| crystal | system | theory | remark | formation energy spread (1σ) over sites at charge +1 [eV] | σ(E_form) over sites (q = -1, hydride only at q = -1) [eV] |
|---|---|---|---|---|---|
| interstitial hydrogen in low-density amorphous InGaZnO₄ (4.75 g/cm³) | Fermi level at the conduction band minimum, against ½H2 | HSE06 (relaxed in HSE06) | a learned potential made the glass; not checked against measurements | 0.24 | 0.35 |